Crystal	Symmetry	Case	Functional	Remark	Result
stannite-type Cu2CdSnTe4	-	(110) surface plane	r2SCAN+rVV10	may be polar	surface formation energy 0.50 J/m^2
Na3SmBr6	R3, no. 146	-	r2SCAN+rVV10	-	B0 21 GPa